Simulation summary

Within PET-OMAD-S (machine-learned potential), monoclinic La3YAu4Ge4 in C2/m, #12 is found to have a transverse sound velocity vt of the polycrystalline aggregate of 1.987 km/s and a θD^el of 234.1 K.
orthorhombic ordered Zr5Cu2In0.5Ga0.5 in Cmmm, #65 was studied in PET-MAD-S 1.6 (machine-learned potential) (remark: doubtful: it relaxed to a cell whose proportions differ from the given one's by over 8%), where its transverse sound velocity vt of the polycrystalline aggregate equals 1.970 km/s and its θD^el equals 247.2 K.
Within PET-OMat-S+D3(BJ) (machine-learned potential), monoclinic MgAlGaSe2Te2 in C2, #5 is found to have a transverse sound velocity vt of the polycrystalline aggregate of 1.959 km/s and a θD^el of 213.7 K.
Within PET-OMAD-S (machine-learned potential), orthorhombic ordered Zr2AuZn0.25Hg0.75 in Immm, #71 is found to have a transverse sound velocity vt of the polycrystalline aggregate of 1.692 km/s and a θD^el of 211.6 K.
Within PET-OMAD-S (machine-learned potential), monoclinic ordered ScZr1.5Ti0.5NbC4 in C2/m, #12 is found to have a transverse sound velocity vt of the polycrystalline aggregate of 5.020 km/s and a θD^el of 727.8 K.
Within PET-OMat-S (machine-learned potential), orthorhombic Ni6InPdSn3Sb in Pmm2, #25 is found to have a transverse sound velocity vt of the polycrystalline aggregate of 2.171 km/s and a θD^el of 282.7 K.
orthorhombic TaTi2Fe in Ama2, #40 was studied in MACE-MPA-0 (machine-learned potential) (remark: doubtful: it relaxed to a cell whose proportions differ from the given one's by over 8%), where its transverse sound velocity vt of the polycrystalline aggregate equals 1.944 km/s and its θD^el equals 263.0 K.
Within r2SCAN meta-GGA, Y6Au4AlGa in I4/mmm is found to have a transverse sound velocity vt of the polycrystalline aggregate of 2.052 km/s and a θD^el of 239.8 K.
triclinic ordered Ta0.5Nb0.5As0.75P1.25 in P1, #1 was studied in PET-OMat-S (machine-learned potential), where its transverse sound velocity vt of the polycrystalline aggregate equals 3.337 km/s and its θD^el equals 427.5 K.
Within MACE-MPA-0 (machine-learned potential), orthorhombic Ta3V2Pd in Cmmm, #65 is found to have a transverse sound velocity vt of the polycrystalline aggregate of 2.135 km/s and a θD^el of 283.6 K.
Within MACE-MPA-0 (machine-learned potential), MoPd3Rh5 in Imm2 is found to have a transverse sound velocity vt of the polycrystalline aggregate of 2.954 km/s and a θD^el of 401.2 K.
monoclinic Mg2Pd5Ag4Au in Cm, #8 was studied in SevenNet-l3i5 (machine-learned potential), where its transverse sound velocity vt of the polycrystalline aggregate equals 1.803 km/s and its θD^el equals 236.3 K.
Within DFT (PBEsol), orthorhombic ordered In0.8Al0.2P0.8Sb0.2 in Imm2, #44 is found to have a transverse sound velocity vt of the polycrystalline aggregate of 2.533 km/s and a θD^el of 284.6 K.
orthorhombic Ta6MoW4Co in Imm2, #44 was studied in r2SCAN meta-GGA, where its transverse sound velocity vt of the polycrystalline aggregate equals 2.463 km/s and its θD^el equals 323.5 K.
tetragonal Zr6In4AlGa in I4/mmm, #139 was studied in PET-OMAD-S (machine-learned potential), where its transverse sound velocity vt of the polycrystalline aggregate equals 2.574 km/s and its θD^el equals 313.6 K.
Within SevenNet-0 (machine-learned potential), hexagonal Co6BSiGe in P-6, #174 (remark: doubtful: it relaxed to a cell whose proportions differ from the given one's by over 8%) is found to have a transverse sound velocity vt of the polycrystalline aggregate of 2.981 km/s and a θD^el of 455.9 K.